First-principles data

Hf₂ZrSnO₈ (space group P-42m)
functional: HSE06
mixing enthalpy with respect to P-43m Zr₃SnO₈ and P-43m Hf₃SnO₈: 0.497 meV per atom